monoclinic hafnium oxide, tin–lithium defect pair (Sn_Hf–Li_i), charge 0, spin 1/2, about C1 symmetry, nucleus: O with 1 Li at 2.07 Å, 3 Hf at 2.17 to 2.20 Å and 1 Sn at 2.45 Å, 2.45 Å from the atom with the most spin | HSE (remark: this charge is never the stable one) | isotropic ¹⁷O HFCC: -92.8 MHz | A_dip(¹⁷O) (A∥ = A_iso + 2A_dip): -11.3 MHz | eQV_zz/h at the ¹⁷O nucleus: 0.66 MHz | quadrupole asymmetry parameter: 0.54 | atomic spin population (Voronoi partitioning): 0.088 electrons | integrated s spin density inside the atomic PAW sphere: 0.010 electrons
monoclinic zirconia, calcium–tantalum defect pair (Ca_Zr–Ta_Zr), charge -2, spin 1/2, about C1 symmetry, nucleus: O with 1 Zr at 1.98 Å, 1 Ta at 2.00 Å and 1 Ca at 2.35 Å, 2.0 Å from the atom with the most spin | DD-PBE0 on HSE06 geometries | isotropic ¹⁷O HFCC: 6.00 MHz | A_dip(¹⁷O) (A∥ = A_iso + 2A_dip): -2.12 MHz | atomic spin population (Voronoi partitioning): 0.033 electrons
α-Al2O3 (R-3c), interstitial W, charge +2, spin 1, about S6 symmetry, nucleus: O with 4 Al at 1.81 to 1.98 Å, 4.47 Å from the atom with the most spin, mean of 6 alike | PBEsol on HSE06 geometries | isotropic ¹⁷O HFCC: -0.42 MHz | A_dip(¹⁷O) (A∥ = A_iso + 2A_dip): -0.19 MHz | eQV_zz/h at the ¹⁷O nucleus: 2.05 MHz | atomic spin population (Voronoi partitioning): 0.001 electrons
β-Ga2O3 (C2/m), Mo on Ga's site, charge +1, spin 1, on the Ga site with 6 O at a mean 2.00 Å, about C1 symmetry, nucleus: O with 2 Ga at 1.84 to 1.96 Å and 1 Mo at 2.03 Å, 2.03 Å from the atom with the most spin | HSE | isotropic ¹⁷O HFCC: -1.94 MHz | A_dip(¹⁷O) (A∥ = A_iso + 2A_dip): -3.78 MHz | eQV_zz/h at the ¹⁷O nucleus: 4.74 MHz | quadrupole asymmetry parameter: 0.49 | atomic spin population (Voronoi partitioning): 0.092 electrons | integrated s spin density inside the atomic PAW sphere: 0.001 electrons